Calculated properties

| compound | symmetry | method | result |
|---|---|---|---|
| CH<sub>4</sub>N<sub>8</sub>O<sub>4</sub> | Pc | HSE | calculated E<sub>gap</sub> 4.11 eV |
| Ca<sub>2</sub>ThPuN<sub>4</sub> | P2/m | r²SCAN | energy above the ground-state hull 20 meV atom⁻¹; E<sub>coh</sub> 5.59 eV per atom; density 7.95 g cm⁻³; formation energy with SOC -1.549 eV per atom |
| LaIrSi<sub>2</sub> | Cmcm | r²SCAN | (ρλ)_max (worst transport axis) 46.5 ×10⁻¹⁶ Ω m² |
| Tl<sub>2</sub>PrScTe<sub>4</sub> | P2/m | r²SCAN+rVV10 | ΔH<sub>f</sub> -1.14 eV per atom |